Calculated properties

When LiYZrON2 (No. 44) is calculated with HSE06, the calculated least direct gap is 2.91 eV and the calculated band gap with spin-orbit coupling is 2.69 eV.

When VOF (P2/m) is calculated with r²SCAN+U, the calculated least direct gap is 0.94 eV.

When B6Sb (No. 166) is calculated with HSE06, the calculated least direct gap is 3.21 eV.

When gamma-indium(III) selenide is calculated with HSE06+D3, the calculated least direct gap is 1.97 eV, the calculated band gap with spin-orbit coupling is 1.88 eV, the density is 5.62 g/cm³ and the energy above competing phases is -23 meV/atom. Experimentally, In2Se3 (P61) has a band gap of 1.81 eV (γ). Experimentally, In2Se3 (hexagonal) has a density of 5.8 g/cm³ (298 K).

When magnesium orthogermanate (Mg2GeO4) (No. 74) (spin polarisation off) is calculated with r2SCAN, the calculated least direct gap is 3.81 eV. In experiments on Mg2GeO4 (spinel, Fd-3m), the optical gap is 5.1 eV (film, spectroscopic ellipsometry).

We ran HSE06 on Al4TiO8 (No. 166) and found that its calculated least direct gap is 3.11 eV, its density is 3.78 g/cm³ and its energy above competing phases is 262 meV/atom.

We ran r2SCAN on Y2Zn2O5 (No. 60) and found that its calculated least direct gap is 2.95 eV.

When AgMg2(PO4)2 (No. 14) is calculated with HSE06, the calculated least direct gap is 2.31 eV.